Calculations on Ga3BN4 (space group Cm) (start: r²SCAN, carriers: electrons) with G0W0 from r2SCAN, with spin-orbit coupling where it matters, at 300 K yield a conduction-band density of states mass from G₀W₀ of 0.29 m0. Calculations on SrC2 (space group P3121) (start: r²SCAN, carriers: electrons) with G0W0 from r2SCAN, with spin-orbit coupling where it matters, at 300 K yield a conduction-band density of states mass from G₀W₀ of 1.33 m0.